Calculated properties

Compound  Space group  Theory  Remark  Alloy formation enthalpy from the Pm-3m parent compounds WO3 and MoO3 [meV per atom]
trigonal MoW2O9  P-3m1  PBE  doubtful: the cell and its end members may not have kept one structure  2.237